{"formula": "Hf1 O4 Zr1", "sg": "Pc", "case": "F on the O site (F_O), polar o-phase, alternating Hf/Zr (001) layers, q = +1, 3-coordinate O site, defect point group C1", "xc": "HSE06 at r2SCAN's lattice", "bond length F-Hf (the shortest at the defect) [Å]": 2.142}
{"formula": "Mo(110)-(2×1) with 0.5 ML of O in threefold hollow sites", "case": "F atom (bonded to Hf; one of 2 alike) of intact adsorbed HfF4, θ = 0.89 nm⁻²", "xc": "r2SCAN+rVV10", "bond length F-Hf [Å]": 1.89, "height above the adsorbate-free surface's top heavy atom [Å]": 3.1}
{"formula": "hydroxylated monoclinic HfO2(-111), with 2.3 terminal OH and 2.3 bridging OH per nm²", "case": "F atom (bonded to Hf of the surface) of reacted CF2 (split into CHF (with H from the slab, on O) and F (on Hf)), coverage 0.76 per nm²", "xc": "r2SCAN+rVV10", "remark": "other products may be lower", "bond length F-Hf (to the surface) [Å]": 1.99, "height above the adsorbate-free surface's top heavy atom [Å]": 0.4}